Computed values

With rev-vdW-DF2, we obtain for the reaction SiH2SiH2* → 2 SiH2* on Si-terminated C49-TiSi2(021) (axes a < c < b) (remark: not checked against measurements) a reaction energy with each species adsorbed separately of 0.49 eV.
With ωB97X-D3(BJ), we obtain for gaseous ZnCl(NiPr2)⁺ (doublet, cation of: chloro(diisopropylamido)zinc) a distance between Zn and Cl of 2.054 angstrom, a distance between Zn and N of 1.906 angstrom and a Cl-Zn-N bond angle of 180 deg.
Calculations on the [FeF2(OH)(H2O)3] species in an aqueous medium (distorted octahedral, sextet) with ωB97M-V/SMD//B3LYP-D4 with no outer waters yield a net atomic charge of iron from intrinsic atomic orbitals of 1.92 e, a mean q_IAO per F ligand of -0.76 e, an average H2O ligand charge (IAO) of 0.09 e, a net IAO charge on coordinated hydroxide of -0.66 e, a highest IAO charge on any H atom of 0.434 e and a Nα − Nβ on Fe of 4.31.
Calculations on a vanadium dopant on a C site in 4H-carborundum (4H structure, vanadium shifted off the quasicubic carbon site to an interstitial-like position next to the vacancy, charge state +3) with PBEsol (remark: from a small supercell, whose images affect the defect strongly) yield a smallest eigenvalue of the on-site force-constant matrix of V of 25.4 eV/Å², an on-site force constant of V along the intermediate principal axis of 30.4 eV/Å² and a maximum principal value of the onsite force-constant tensor Φii of the vanadium atom of 30.4 eV/Å².
Calculations on HfO2 (polar orthorhombic Pca2₁) doped with Ni on 9.38% of the cation sublattice and charge-balanced by vacancies on 4.69% of O sites (zero stress, single Hf29Ni3O61 SQS, single domain, axis 1 ∥ long axis, axis 3 ∥ P (fluorite reference)) with r2SCAN+rVV10 yield a clamped-ion piezoelectric stress constant e33 of 0.51 C/m², an ion-relaxation contribution to e33 of -1.51 C/m² and a clamped-ion elastic modulus C33 of 436 GPa.
Calculations on an In atom (bonded to 6 O; 3.31 Å from the defect) at interstitial H (charge +1; as a hydroxyl; nearest metals In at 2.5 Å, In at 2.6 Å, In at 2.9 Å, In at 3.2 Å and Zn at 3.2 Å) in amorphous ternary oxide containing indium and zinc in a mole ratio of 1 to 1 with LAK on r2SCAN geometries (remark: such values missed their lab check, which had only other elements; a learned potential made the glass; includes a lasting rearrangement of the glass; the sign means little, as η is near 1) yield a ¹¹⁵In C_Q of -86 MHz.
With LAK on r2SCAN geometries, we obtain for ZnO:F (P6₃mc) with [F] = 8.8×10²⁰ cm⁻³ (2.08% of O sites) (neutral dopants in a periodic supercell, undoped r2SCAN lattice parameters, without SOC) (remark: not checked against measurements) an εF − εc for rigid undoped-host bands at matched electron concentration of 1.024 eV and a g(EF) of the undoped host in the rigid-band model at equal electron concentration of 1.7e+21 per eV per cm³.
Calculations on the formation of [Al(C2H4NO2)(H2O)4]²⁺ and 2 H2O from [Al(H2O)6]³⁺ and C2H4NO2⁻ in aqueous solution (ligand, in any protonation state: acetohydroxamate) with ωB97M-V/SMD//B3LYP-D4 with 12 explicit outer waters plus a DLPNO-CCSD(T) correction found without them (remark: the same calculation in ωB97M-V/SMD missed its lab check; the method's mean absolute error on like measurements is 2.3 log units) yield a lg K for complex formation at 25 °C of 10.3.